Computed values

| crystal | space group | case | method | remark | result |
|---|---|---|---|---|---|
| ScZr3N | Pm-3m, cubic | neutral zirconium vacancy (VZr), 35-atom cell | r2SCAN+rVV10+SOC | - | DOS within ~0.4 eV of EF 0.876 states/eV per atom |
| Au5In | R32 | Sn substituting for In, 1 in 4 | TPSS | doubtful | DOS within ~0.4 eV of EF 0.335 states/eV per atom |
| Ti4IrRh | P4/mmm, tetragonal | - | LDA | - | DOS within ~0.4 eV of EF 0.622 states/eV per atom |
| Hf2Mo2C3Si | P3m1, trigonal | iron dopant on a molybdenum site (FeMo) (site 3 of 4), 25% Fe | WC | - | DOS within ~0.4 eV of EF 0.402 states/eV per atom |
| ZrMoSeTe3 | P3m1, trigonal | iodine dopant on a tellurium site (ITe) (site 3 of 3), 1 in 12 | LDA | - | DOS within ~0.4 eV of EF 0.417 states/eV per atom |
| β-LaYbS3 | - | barium dopant on a lanthanum site (BaLa), 1 in 6 | HISS | - | DOS within ~0.4 eV of EF 0.544 states/eV per atom |
| EuRhAl4SiGe | I4/mmm, tetragonal | - | r²SCAN | - | DOS within ~0.4 eV of EF 0.472 states/eV per atom; DOS spin polarization near EF 55.69 %; largest atomic spin magnetic moment 6.472 μ_B |
| TiMo3Se2Te6 | P3m1, trigonal | sulfur dopant on a tellurium site (STe) (site 1 of 6), 1 in 18 | r2SCAN+rVV10 | - | DOS within ~0.4 eV of EF 0.237 states/eV per atom |
| titanium trialuminide | I4/mmm, tetragonal | zinc dopant on a titanium site (ZnTi) (site 2 of 2), 12.5% Zn | v2-sregTM | - | DOS within ~0.4 eV of EF 0.360 states/eV per atom |
| MnFeAl2 | I-4m2 | - | PBEsol | - | DOS within ~0.4 eV of EF 0.755 states/eV per atom; DOS spin polarization near EF -34.97 %; largest atomic spin magnetic moment 2.502 μ_B |
| infinite-layer barium cuprate | - | - | r2SCAN+D4 | - | DOS within ~0.4 eV of EF 0.202 states/eV per atom |
| Sr4Ga3Ge | Pmm2 | - | BEEF-vdW | - | DOS within ~0.4 eV of EF 0.677 states/eV per atom |
| IrRh3Cu3 | P63/m, hexagonal | neutral iridium vacancy (VIr), 28-atom cell | HSE06 | - | DOS within ~0.4 eV of EF 0.671 states/eV per atom |
| layered LiMoO2 | R-3m, rhombohedral | neutral lithium on the molybdenum site (LiMo), 28-atom cell | HSE06 | - | DOS within ~0.4 eV of EF 0.135 states/eV per atom |
| ZrAuZn2 | Cmcm, orthorhombic | - | r2SCAN+rVV10+SOC | - | DOS within ~0.4 eV of EF 0.435 states/eV per atom |
| Zr2CoRh2Ni3 | F222, orthorhombic | - | PBEsol | - | DOS within ~0.4 eV of EF 0.891 states/eV per atom; DOS spin polarization near EF -27.45 %; largest atomic spin magnetic moment 0.993 μ_B; mixing energy relative to Zr2Rh3Ni3 and Zr2Co3Ni3 in the Pmmm structure 6.103 meV atom⁻¹ |
| Fe5Co3 | R-3m, rhombohedral | aluminum dopant on an iron site (AlFe) (next to 5 Co and 3 Fe), 1 in 20 | PBEsol | - | DOS within ~0.4 eV of EF 0.660 states/eV per atom; DOS spin polarization near EF -28.64 %; total spin magnetic moment of the cell 68.42 μ_B; largest atomic spin magnetic moment 2.736 μ_B |
| NbCo3Al2 | P4/mmm, tetragonal | - | HSE06 | - | DOS within ~0.4 eV of EF 0.357 states/eV per atom |
| HfNb2TiO8 | C2 | neutral O vacancy (next to 1 Hf and 2 Nb), 36-atom cell | PBEsol | - | DOS within ~0.4 eV of EF 0.548 states/eV per atom; DOS spin polarization near EF 32.87 %; total spin magnetic moment of the cell 2.594 μ_B; largest atomic spin magnetic moment 0.409 μ_B |
| Sr4YSe5 | I4/m, tetragonal | neutral selenium vacancy (VSe) (next to 4 Sr and 2 Y), 30-atom cell | PBEsol | - | DOS within ~0.4 eV of EF 0.302 states/eV per atom |
| Sc4RuRh2Sn | R-3m, rhombohedral | neutral scandium on the ruthenium site (ScRu), 32-atom cell | r²SCAN | - | DOS within ~0.4 eV of EF 0.584 states/eV per atom |
| RuPt | C2/m, monoclinic | palladium dopant on a platinum site (PdPt), 1 in 18 | PBEsol | - | DOS within ~0.4 eV of EF 1.011 states/eV per atom |
| Pd7SeTe8 | P3m1 | close pair | HSE06 | - | DOS within ~0.4 eV of EF 0.459 states/eV per atom |
| Zn7Al | P-6m2, hexagonal | neutral aluminum vacancy (VAl), 48-atom cell | r2SCAN+D3(BJ)-ATM | - | DOS within ~0.4 eV of EF 0.201 states/eV per atom |
| Re3S3Se2Te | Cm, monoclinic | - | LDA | - | DOS within ~0.4 eV of EF 0.416 states/eV per atom |
| HfPd9Zn2 | P4/mmm, tetragonal | gallium dopant on a zinc site (GaZn), 1 in 4 | r²SCAN | - | DOS within ~0.4 eV of EF 0.710 states/eV per atom |
| AlB2-type niobium diboride | - | neutral hydrogen in an interstitial position (H_i), 24-atom cell | r²SCAN | - | DOS within ~0.4 eV of EF 0.313 states/eV per atom |
| Ti3CrCN3 | R3m, rhombohedral | - | BEEF-vdW | - | DOS within ~0.4 eV of EF 0.348 states/eV per atom; DOS spin polarization near EF -9.04 %; largest atomic spin magnetic moment 2.267 μ_B |
| pentamolybdenum trisilicide | C2/c, monoclinic | - | OFR2 | - | DOS within ~0.4 eV of EF 0.676 states/eV per atom |
| ZrSn3Se6Te2 | P1, triclinic | - | r2SCAN+D3(BJ) | doubtful: the cells may differ in a second way, such as a distortion that only some of them made, so their differences needn't come from the stated change | DOS within ~0.4 eV of EF 0.358 states/eV per atom |
| NaBa3Ta2O9 | P-3m1 | - | r²SCAN | - | DOS within ~0.4 eV of EF 0.641 states/eV per atom |
| CaLaAg4Si4 | P4/mmm, tetragonal | antimony dopant on a silicon site (SbSi) (site 1 of 2), 1 in 16 | HSE06 | - | DOS within ~0.4 eV of EF 0.221 states/eV per atom |